Simulation summary

Q: What does r2SCAN give for V5Ru4Pt (space group P4/mmm)?
A: The ΔE_f is -0.3 eV/atom.

Task: estimate the MS2 result for Hf2TaW6 (space group C2/m) (remark: doubtful: it includes the strain energy of another functional's geometry).
Answer: ΔE_f 0.0 eV/atom

Q: What does mBEEF give for KHf2PbO6 (space group C2/c) (remark: doubtful: it includes the strain energy of another functional's geometry)?
A: The ΔE_f is -2.7 eV/atom.

Q: What does PET-OMat-S (machine-learned potential) give for Cu3Pt2 (space group R-3m)?
A: The ΔE_f is -0.1 eV/atom.